- a-SiO<sub>2</sub> slab with 4.1 surface OH per nm², reaction O-H* + Ru(chd)(CO)3 → O-Ru(CO)3(chd·H)* (Ru(chd)(CO)3 = tricarbonyl(1,3-cyclohexadiene)ruthenium) at a full inhibitor layer of bis(dimethylamino)dimethylsilane (bound by SiMe2(NMe2)2 + H* → SiC4H12N* + C2H7N; 2.1 per nm²), less one molecule per cell,, slab cell with a surface area of 1.45 nm²: rev-vdW-DF2//r2SCAN+rVV10 (remark: not checked against measurements; an unconfirmed saddle; one patch of a glass that a learned potential made; the reference layer relaxed to a lower form; the slab has a lower form) transition-state energy (relative to the separated reactants) 0.83 eV, activation barrier (from the adsorbed state) 1.46 eV, shift of the transition-state energy by the inhibitor (inhibited less uninhibited surface, each at its best site) 0.87 eV